PET-OMAD-S (machine-learned potential) predicts that Mo₂Ti₂S₃Te₅ in P3m1 (remark: doubtful: it includes the strain energy of another functional's geometry) has a formation energy of -0.63 eV per atom.

AM05 predicts that CuMgAlSe₃ in Cm has a formation energy of -0.73 eV per atom.

r2SCAN predicts that CoNi₂In in I4̄m2 has a formation energy of 0.09 eV per atom.

r2SCAN gives In₂Al₃P₄Sb in Cm a formation energy of -0.49 eV per atom.

r2SCAN+rVV10 gives HgSnS in Cmcm a formation energy of -0.30 eV per atom.

AM05 predicts that Ti8In in I4/mmm (remark: doubtful: it includes the strain energy of another functional's geometry) has a formation energy of -0.06 eV per atom.

rSCAN predicts that Rb₂TiClBr₅ in I4mm (remark: doubtful: it includes the strain energy of another functional's geometry) has a formation energy of -1.86 eV per atom.

MACE-MPA-0 (machine-learned potential) predicts that Cs₂LiFeC₆N₆ in Fm3̄m has a formation energy of -0.23 eV per atom.

BLYP gives Sc₅Ni in C2/m (remark: doubtful: it includes the strain energy of another functional's geometry) a formation energy of -0.17 eV per atom.

vdW-DF predicts that ordered Sn₀.₃₇₅Ge₀.₃₇₅Si₀.₂₅ in R3m (remark: doubtful: it includes the strain energy of another functional's geometry) has a formation energy of 0.20 eV per atom.

PBEsol predicts that Na3CrO8 in I-42m has a formation energy of -1.17 eV per atom.

r2SCAN predicts that LaSeCl in Pnma has a formation energy of -2.56 eV per atom.

SevenNet-l3i5 (machine-learned potential) predicts that MnFePtNi₉ in P4mm has a formation energy of -0.08 eV per atom.

PET-OMat-S (machine-learned potential) predicts that SrGe₅Te₆ in C2/m has a formation energy of -0.31 eV per atom.

PBEsol gives Pb₃Sn₂SeTe₄ in Cm (remark: doubtful: it relaxed to a cell whose proportions differ from the given one's by over 8%) a formation energy of -0.37 eV per atom.

PET-OMat-S (machine-learned potential) gives USb in Fm-3m a formation energy of -0.17 eV per atom. In experiments on it, the formation enthalpy is -138.5 kJ/mol, or -0.7177 eV/atom (298.15 K, direct reaction calorimetry).